Calculated properties

Within DFT-r2SCAN, PdAg6Sn4Si6As12 (I-43m) is found to have a ΔH$_f$ of 0.0 eV atom⁻¹. Nb$_2$MoSe (P4/nmm, #129) was studied in DFT-PBEsol, where its ΔH$_f$ equals -0.4 eV atom⁻¹. AsTe$_2$ (P$\bar{3}$m1, #164) was studied in r2SCAN+D4, where its ΔH$_f$ equals 0.1 eV atom⁻¹. BeTe (F-43m) was studied in DFT-r2SCAN, where its ΔH$_f$ equals -0.5 eV atom⁻¹. K3NbO4 (P-1) was studied in r2SCAN+rVV10, where its ΔH$_f$ equals -2.4 eV atom⁻¹. Within r2SCAN+rVV10, MoO$_3$ (P4mm, #99) is found to have a ΔH$_f$ of -2.0 eV atom⁻¹. Measurements on MoO3 (molybdite, Pnma) find a formation enthalpy of -745.2 kJ/mol (298 K). SrAl$_2$Te$_4$ (I422, #97) was studied in r2SCAN+rVV10, where its ΔH$_f$ equals -1.0 eV atom⁻¹. (CO2)(BF3)(CF4)(ClO2F)2 (C2) was studied in r2SCAN+D4, where its ΔH$_f$ equals -1.4 eV atom⁻¹. VCrAlGe (F$\bar{4}$3m, #216) was studied in DFT-r2SCAN, where its ΔH$_f$ equals -0.1 eV atom⁻¹. Within DFT-r2SCAN, Li$_4$ScTi$_3$O$_8$ (P$\bar{4}$m2, #115) is found to have a ΔH$_f$ of -2.9 eV atom⁻¹. Within DFT-HSE06, Cs$_2$Tl$_8$LuAl$_9$Ge$_{10}$O$_{40}$ (P$\bar{4}$, #81) is found to have a ΔH$_f$ of -2.1 eV atom⁻¹. Cs$_7$GaAs$_2$ (Immm, #71) was studied in DFT-r2SCAN, where its ΔH$_f$ equals -0.3 eV atom⁻¹. V$_2$MnFe$_5$ (P4/mmm, #123) was studied in DFT-r2SCAN, where its ΔH$_f$ equals -0.1 eV atom⁻¹. Within DFT-r2SCAN, Cs$_3$Fe$_4$Co$_2$As$_6$ (Immm, #71) is found to have a ΔH$_f$ of -0.4 eV atom⁻¹. Within LAK, scheelite-type YCrO$_4$ is found to have a ΔH$_f$ of -2.8 eV atom⁻¹. Within r2SCAN+U, CsCuO$_2$ (R$\bar{3}$, #148) is found to have a ΔH$_f$ of -0.9 eV atom⁻¹. Mn$_2$Fe$_3$Rh$_3$ (P$\bar{4}$m2, #115) was studied in DFT-r2SCAN, where its ΔH$_f$ equals -0.2 eV atom⁻¹. SrCuScTe$_3$ (Cmcm, #63) was studied in r2SCAN+rVV10, where its ΔH$_f$ equals -1.3 eV atom⁻¹. Within r2SCAN+U, Ba$_3$SrHgMn$_2$O$_9$ (P321, #150) is found to have a ΔH$_f$ of -2.4 eV atom⁻¹. CmTiO3 (Pnma) was studied in DFT-r2SCAN, where its ΔH$_f$ equals -3.4 eV atom⁻¹. K$_6$MgAu$_8$ (Immm, #71) was studied in r2SCAN+rVV10, where its ΔH$_f$ equals -0.3 eV atom⁻¹. MgCl2 (Fd-3m) was studied in PBE0, where its ΔH$_f$ equals -2.0 eV atom⁻¹. Measurements on MgCl2 (chlormagnesite, R-3m) find a formation enthalpy of -641.3 kJ/mol, or -2.216 eV/atom (298.15 K). KSbS$_2$ (C2/c, #15) was studied in r2SCAN+rVV10, where its ΔH$_f$ equals -0.9 eV atom⁻¹. Within r2SCAN+rVV10, LiOH (P4/nmm) is found to have a ΔH$_f$ of -1.7 eV atom⁻¹. When it is measured, the formation enthalpy is -484.93 kJ/mol (298.15 K).